We ran r²SCAN on a-Ta2O5 on top of 4H-SiC (remark: a learned potential made the glass) and found that its gate dielectric density is 6.86 g cm⁻³ and its high-frequency dielectric constant of the insulator is 3.91.
When R-3m GeSb2Te4(0001) on R-3m Sb2Te3(0001) is calculated with r2SCAN+rVV10 with HSE06 band edges, the barrier height for holes going from GeSb2Te4 to Sb2Te3 is 0.128 eV and the barrier height for electrons going from Sb2Te3 to GeSb2Te4 is 0.143 eV.
We ran a dielectric-dependent hybrid + SOC on SrSnO3/Sr0.5Ca0.5ZrO3 (substrate: Sr0.5Ca0.5ZrO3(001)) (remark: this method failed a lab check: barrier for electrons) and found that its barrier height for electrons going from SrSnO3 to Sr0.5Ca0.5ZrO3 is 1.88 eV.
We ran r2SCAN+rVV10 with HSE06 band edges on a tetragonal Sr3Ti2O7(001)/fluorite CaF2(110) stack, lattice match 2 and found that its barrier height for holes going from Sr3Ti2O7 to CaF2 is 3.42 eV and its barrier height for electrons going from CaF2 to Sr3Ti2O7 is -2.62 eV.
When Ga2Si2O7 (space group P21/c, #14) is calculated with r²SCAN, the net spin moment is 0.00 μ_B/atom.
When trigonal Ta2C(01-11) covered by bcc Na(110), lattice match 2 is calculated with r2SCAN+rVV10, the ideal work of separation (W_sep) is 1.15 J/m2, the minimum distance across the interface d_min is 2.59 angstrom and the contact potential difference (CPD) is -1.62 eV.
When cubic RbCl(100) covered by zircon-type GdVO4(110), lattice match 2 is calculated with r2SCAN+rVV10, the ideal work of separation (W_sep) is 0.406 J/m2, the minimum distance across the interface d_min is 2.59 angstrom and the interface dipole is 1.81 eV.
We ran r2SCAN+rVV10 with HSE06 band edges on cubic RuAl(110)/β-SiB3(100), lattice match 2 (remark: this method failed a lab check: a barrier's change between two metals on one substrate) and found that its n-type barrier height is 0.812 eV and its p-type barrier height is 1.38 eV.
When zircon-type HfSiO4(101) covered by α-Pt2Si(112) is calculated with r2SCAN+rVV10 (remark: this method failed a lab check: work of separation), the ideal work of separation (W_sep) is 1.14 J/m2.
When hexagonal NiSb(10-10)/cubic C(110), lattice match 4 is calculated with r2SCAN+rVV10 with HSE06 band edges (remark: this method failed a lab check: a barrier's change between two metals on one substrate), the n-type barrier height is 3.93 eV and the p-type barrier height is 1.38 eV.
We ran r2SCAN+rVV10 with HSE06 band edges on Fd-3m Lu2Ti2O7(110) on Fd-3m Ge(110) and found that its barrier height for holes going from Lu2Ti2O7 to Ge is -3.75 eV and its barrier height for electrons going from Ge to Lu2Ti2O7 is -0.154 eV.
When P42/nmc HfO2(100) on Fm-3m SrF2(111), fit 2 is calculated with r2SCAN+rVV10, the ideal work of separation (W_sep) is 1.29 J/m2, the minimum distance across the interface d_min is 2.15 angstrom and the interface dipole is 0.512 eV.
When Sn(100) on Ta-ended Ta2N(10−11) (ε-Fe2N structure) is calculated with r2SCAN+rVV10, the separation work is 3.20 J/m2, the work of adhesion W_ad (at most 2γ_metal) is 1.19 J/m2, the wetting angle is 0 ° and the vertical distance across the interface is 1.67 angstrom.
We ran r2SCAN+rVV10 with HSE06 band edges on an orthorhombic SrN6(001)/half-Heusler LiAlSi(100) stack, lattice match 2 and found that its barrier height for holes going from SrN6 to LiAlSi is -2.85 eV and its barrier height for electrons going from LiAlSi to SrN6 is 1.60 eV.
We ran r2SCAN+rVV10 with HSE06 band edges on cubic MgPd(100)/tetragonal BaTiO3(100) (remark: this method failed a lab check: a barrier's change between two metals on one substrate) and found that its n-type barrier height is 0.00725 eV and its p-type barrier height is 3.28 eV.
We ran r²SCAN on Cu6TaNbTe8 (space group P-4m2, #115) and found that its atomic volume is 26.5 Å3/atom.
We ran r2SCAN+rVV10 on orthorhombic BaTiO3(100) covered by hexagonal MoS2(0001) and found that its ideal work of separation (W_sep) is 0.529 J/m2, its minimum distance across the interface d_min is 2.81 angstrom and its interface dipole is -0.270 eV.
We ran r2SCAN+rVV10 with HSE06 band edges on a wurtz-kesterite Ag2ZnSiS4(010)/monoclinic BiVO4(110) stack, lattice match 2 and found that its barrier height for holes going from Ag2ZnSiS4 to BiVO4 is 1.00 eV and its barrier height for electrons going from BiVO4 to Ag2ZnSiS4 is 0.846 eV.
When orthorhombic Ru2Si(010) covered by bcc Li(110) is calculated with r2SCAN+rVV10, the ideal work of separation (W_sep) is 2.27 J/m2, the minimum distance across the interface d_min is 2.56 angstrom and the contact potential difference (CPD) is -1.62 eV.
We ran r2SCAN+rVV10 with HSE06 band edges on a trigonal GeO2(01-11)/cubic In2O3(100) stack, lattice match 2 and found that its barrier height for holes going from GeO2 to In2O3 is -2.03 eV and its barrier height for electrons going from In2O3 to GeO2 is 0.798 eV.
We ran r2SCAN+rVV10 with HSE06 band edges on Pm-3m BaSnO3(100) on C2/m As2Te3(100) and found that its barrier height for holes going from BaSnO3 to As2Te3 is -1.20 eV and its barrier height for electrons going from As2Te3 to BaSnO3 is 0.717 eV.
When trigonal TiS2(0001) covered by cubic Mo3Ga(111) is calculated with r2SCAN+rVV10, the minimum distance across the interface d_min is 2.42 angstrom and the interface dipole is -1.82 eV.
We ran r2SCAN+rVV10 with HSE06 band edges on an orthorhombic Te2SO7(010)/cubic SrSe(100) stack and found that its barrier height for holes going from Te2SO7 to SrSe is -4.22 eV and its barrier height for electrons going from SrSe to Te2SO7 is -2.34 eV.
We ran r2SCAN+rVV10 on monoclinic Gd3BiO3(20-1) covered by C49 ZrSi2(001) and found that its minimum distance across the interface d_min is 2.76 angstrom and its interface dipole is 0.267 eV.